Simulation summary

When Pd in solid solution in tetragonal CuAl2 (I4/mcm) (chemical-potential range limited by precipitation of the pure elements or by vacancies forming spontaneously, without other compounds as competing phases) is calculated with r²SCAN (remark: this method missed its lab check), the equilibrium activation energy for diffusion by the Al vacancy mechanism, relative to its most stable site (Cu-rich limit) is 2.02 eV and the equilibrium activation energy for diffusion by the Al vacancy mechanism, relative to its most stable site (Al-rich limit) is 2.98 eV.